{"formula": "HZO", "sg": "No. 7", "case": "Ga_{Hf}–N_{O} pair, polar o-phase, alternating Hf/Zr (001) layers, q = +1, 3-coordinate O site, defect point group C1", "xc": "HSE06 at r2SCAN's lattice", "N-O bond distance at the defect site [Å]": 1.370}
{"formula": "gaseous Fe(acac)2", "case": "name: bis(acetylacetonato)iron", "xc": "binary-encounter-Bethe (BEB) theory on G0W0 levels//ωB97X-D3(BJ)", "remark": "not checked against measurements", "total electron-impact ionization cross section at 8 eV [Å²]": 0.0353, "total electron-impact ionization cross section at 10 eV [Å²]": 0.598, "total electron-impact ionization cross section at 12 eV [Å²]": 1.77, "total electron-impact ionization cross section at 15 eV [Å²]": 4.58, "total electron-impact ionization cross section at 20 eV [Å²]": 11.7, "total electron-impact ionization cross section at 30 eV [Å²]": 22.6}
{"formula": "silicon carbodiimide nitride", "sg": "No. 41", "case": "Zn_{Si}", "xc": "r2SCAN with HSE06 band edges + a polaron self-interaction correction", "remark": "such peaks were too low in GaN", "luminescence band maximum for radiative capture of an electron by the defect with charge -1 [eV]": 2.66}
{"formula": "diamond(100)-(2×1), with one H on each dimer atom", "case": "etch step (*C)2(*CH)CH + H2O(g) → (*C)2(*CH)C(OH) + H2(g) (H2O replacing H), 1.01 nm² cell", "xc": "transition-state theory on r2SCAN+rVV10", "remark": "this method missed its lab check on barriers", "log base 10 of the number of barrier crossings per second per open site from the gas at 25 °C and 1 Torr": -64.3, "log base 10 of the number of barrier crossings per second per open site from the gas at 250 °C and 1 Torr": -34.6, "log base 10 of the number of barrier crossings per second per open site from the gas at 600 °C and 1 Torr": -18.5, "log10(k/s⁻¹) for barrier crossing from the adsorbed state at 25 °C": -58.5}
{"formula": "ditantalum nitride", "sg": "No. 162", "case": "P_{i}, P on the N site with the host atom pushed off it, p(P2) = 1 bar, assuming no compound formation", "xc": "r2SCAN meta-GGA", "remark": "not checked against measurements; the lowest interstitial has a host atom off its site, which may take a high barrier to reach; in the undisturbed crystal it would dissolve less, bind to vacancies more strongly and perhaps move faster", "base-10 logarithm of the solid solubility of phosphorus at 100 °C in atoms per matrix atom": -24.0, "base-10 logarithm of the solid solubility of phosphorus at 400 °C in atoms per matrix atom": -15.5, "base-10 logarithm of the solid solubility of phosphorus at 800 °C in atoms per matrix atom": -11.6}
{"formula": "transition state for the gas-phase ligand-exchange reaction MoO(CH3)2Cl2 + Al(CH3)3 → MoO(CH3)3Cl + Al(CH3)2Cl", "case": "singlet reaction channel", "xc": "ωB97X-V", "Mo-Cl distance (breaking bond) [Å]": 2.39, "Mo–Cl Mayer BO (bond being broken)": 0.80, "Al-C distance (breaking bond) [Å]": 2.02, "Al–C Mayer BO (bond being broken)": 0.83, "forming Mo–C bond length [Å]": 2.87, "BO_Mayer(Mo–C) of the forming bond": 0.28}
{"formula": "iridium", "sg": "No. 225", "case": "random substitution of iridium by tin, concentration of 2.9 per 100 host sites", "xc": "DFT (PBEsol)", "typical spacing from one tin atom to the closest other tin atom [Å]": 4.53, "typical separation of Sn from its nearest Ir neighbour [Å]": 2.73, "typical spacing from one iridium atom to the closest other iridium atom [Å]": 2.69}
{"formula": "TiCo", "sg": "No. 221", "case": "neutral v_{Co}, Δμ_Co = 0 relative to the pure element", "xc": "r2SCAN+rVV10 on rescaled r2SCAN geometries", "remark": "not checked against measurements; run without spin, though r2SCAN and PBEsol would make the crystal ferromagnetic", "formation enthalpy [eV]": 0.88}